DFT results

[rev-vdW-DF2] dissociation of adsorbed Ir(acac)3 into adsorbed Ir(acac)2 and adsorbed acac on Ir(100), acac: acetylacetonate (remark: DFT didn't follow the whole path): Ir-O distance in the transition state (breaking bond) = 2.07 Å, magnitude of the transition state's imaginary frequency (rigid slab) = 75 cm-1, net Bader charge on the adsorbate in the transition state = -0.62 e, zero-point correction to the forward barrier = -0.06 eV